Computed values

formula & symmetry & functional & N(EF) with SOC [per eV per atom] \\
\hline
La2IrGe & P2_1/m & DFT (r2SCAN) & 0.78 \\